First-principles data

| Formula | Symmetry | Case | observed | Method | Result |
|---|---|---|---|---|---|
| tetragonal AgCd2GaSe4 | #121 | neutral Se vacancy | - | r2SCAN+rVV10 | vacancy-induced Δμ_tot 0.00 μB |
| rhombohedral TiCrC2 | #166 | - | - | PBEsol | modulus of elasticity in shear 213 GPa; E-modulus 520 GPa |
| orthorhombic ordered Hg0.25Zn0.75Se | #31 | - | - | r2SCAN+rVV10 | magnetic moment per atom 0.0 μB/atom |
| hexagonal Y3GaN2 | #194 | - | - | r2SCAN+rVV10 | calculated density 5.64 g cm⁻³; formation energy with respect to competing phases 118 meV/atom; crystal binding energy relative to isolated atoms 5.77 eV per atom; electronic density of states at the Fermi level N(EF) 0.32 per eV per atom |
| La2Mo3O12 | C2/c | - | density 4.77 g/cm³ (289 K) | r2SCAN | calculated density 4.87 g cm⁻³; formation energy with respect to competing phases -7 meV/atom; crystal binding energy relative to isolated atoms 6.20 eV per atom |
| Hf5ZnSb3 | P63/mcm | ion: Zn, by: vacancy, directions: 1 | - | r2SCAN (on a learned potential's structures, which DFT didn't relax again where its forces were small, with any size correction from that potential's own relaxations) | diffusion barrier of zinc vacancies along the easiest route 1.99 eV |
| orthorhombic perovskite calcium tantalum oxynitride | - | - | - | HSE06 | volume 12 Å3/atom |
| (100) cubic Ti6ZnSb surface | #200 | - | - | r2SCAN | surface formation energy 1.7 J m⁻² |
| ZnAlPS | R3m | - | - | r2SCAN | ΔEf -0.9 eV per atom |
| CeRh6Ge4 | P-6m2 | - | - | r2SCAN | magnetic moment per atom 0.0 μB/atom |
| Ni3B | Pnma | (121) surface, no spin | - | PBEsol | surface formation energy 2.8 J m⁻² |
| ThMo2Si2C | P4/mmm | - | - | r2SCAN | magnetic moment per atom 0.0 μB/atom |
| (111) orthorhombic Sr3Sn5 surface | #63 | - | - | r2SCAN | work function φ 2.9 eV |
| monoclinic Bi3InS6 | #11 | - | - | a fit to the RPA's screening (on r2SCAN's bands) | inverse screening radius 1.23 Å⁻¹ |
| GaSiSe | R-3m | - | - | r2SCAN+D4 | bulk modulus 39 GPa |
| NbVSi4 | P2 | - | - | r2SCAN | modulus of elasticity in shear 153 GPa; E-modulus 358 GPa |